| Formula | Symmetry | System | Functional | Result |
|---|---|---|---|---|
| Ba(PF$_6$)F | P$\bar{1}$, #2 | interstitial H | r²SCAN with HSE06 band edges | ε(1+/1−) − E$_v$ 5.55 eV; E$_c$ − ε(1+/1−) 3.14 eV |
| antiperovskite Ca3SnO | Pm-3m | N on Sn's site | DD-RSH-CAM | ε(1+/0) − E$_v$ 0.19 eV; E$_c$ − ε(1+/0) 0.00 eV |